With r2SCAN, from the Fermi surface, we obtain for Nb3S2 in I4/mmm a directionally averaged Drude plasma energy of 4.42 eV.
Calculations on As10O12S12 in R-3m with G0W0@r2SCAN, before the exciton yield a computed G0W0 band gap without excitonic effects of 4.03 eV.
Calculations on PdBi in P63/mmc with r2SCAN, Reuss's bound at 300 K yield a Reuss bulk modulus K_R at 300 K (r2SCAN) of 93.8 GPa.
With r²SCAN, we obtain for Ga2HgSb4Si in I-42m an elastic shear modulus of 30 GPa and a tensile modulus of 76 GPa.
Calculations on AgAsCa2Ni2O12V2 in Ibca with r2SCAN+U yield a V/N of 12 A^3/atom.
With Boltzmann equation in the hybrid HSE06, we obtain for MnS2Zn in P-4m2 (temperature: 300) (remark: without scattering by spins) an average lattice thermal conductivity at 300 K from the Boltzmann transport equation (HSE06) of 24.40 W/(m·K), a smallest eigenvalue of the HSE06 κ_l tensor at 300 K of 24.0 W/(m·K) and a ratio of κ_L along the most conductive direction to that along the least conductive at 300 K (Boltzmann transport, HSE06) of 1.02.
Calculations on Au2S in Pn-3m with r2SCAN+rVV10 yield a ΔH_f of 0.0 eV per atom.
With Boltzmann transport with scattering in proportion to the density of states (r2SCAN's bands fitted to HSE06's, with spin-orbit coupling), we obtain for AuSbTe in C2/c (temperature: 600, bands: hse06) a Seebeck coefficient α (no doping, 600 K, 1/τ ∝ DOS) of -271 μV K⁻¹.